Computed values

Formula & Functional & Result \\
\hline
Sr(111) coating on YSi(111) & r²SCAN+rVV10 & interfacial cleavage energy 1.21 J m-2; W$_{adh}$ (upper limit 2 × metal surface energy) 0.86 J m-2; contact angle 0 °; equilibrium interfacial distance d$_{0}$ 2.54 Å \\
film of TaAs$_{2}$(20$\bar{1}$) [C2/m] on ScPd$_{3}$(110) [Pm$\bar{3}$m] & r²SCAN+rVV10 & work of separation (WoS) 2.74 J m-2; shortest interfacial contact distance 2.32 Å; ΔΦ (film relative to the substrate) 0.89 eV \\
Au(111) coating on C49-type TiSi$_{2}$(111) & r²SCAN+rVV10 & interfacial cleavage energy 2.21 J m-2; W$_{adh}$ (upper limit 2 × metal surface energy) 2.21 J m-2; contact angle 36 °; equilibrium interfacial distance d$_{0}$ 1.75 Å \\
film of MgS(100) [Fm$\bar{3}$m] on Al$_{2}$O$_{3}$(11$\bar{2}$3) [R$\bar{3}$c] & r²SCAN+rVV10 & work of separation (WoS) 1.41 J m-2; shortest interfacial contact distance 2.01 Å; interface dipole 1.10 eV \\